Compound  Symmetry  Case  Method  Remark  CBM effective mass [m_e]
YNbO4  P21, #4  (001)-plane biaxial strain: -3%, cell clamped out of plane  GGA-PBEsol  -  1.21
CaSnTi2O6  P4/mmm, #123  -  GGA-PBE  doubtful  0.63
Ge3Si3N8  Pm, #6  (100) biaxial strain, ε = +0.75%  GGA-PBEsol  -  0.37
cubic PbTiO3  Pm-3m  -  GGA-PBE  doubtful  0.70
AlB3N4  P-4m2, #115  (110) biaxial strain, ε = +1.5%  GGA-PBE  -  0.49
GeSi2O6  C222  +3% uniaxial strain along [001]  GGA-PBEsol  -  0.53
SnPtS2Se2  -  sheet, +2% uniaxial strain in its plane, at right angles to a shortest lattice vector, other dimensions held  GLLB-SC  -  0.50
MgCdTe2  P3m1, #156  (0001) biaxial strain, ε = +1.5%  PBE+SOC  -  0.11
GaAl2Sb3  I-4m2, #119  uniaxially strained by -1% along [001]  r²SCAN  -  0.13
InSbSe3  R3m, #160  (0001) biaxial strain, ε = +1.5%  r2SCAN+D3(BJ)  -  0.23
Y2OSe2  Pnma, #62  -  revPBE  -  0.43
Ca3AsPO8  R3m, #160  uniaxially strained by +3% along [11-20]  GGA-PBE  -  0.52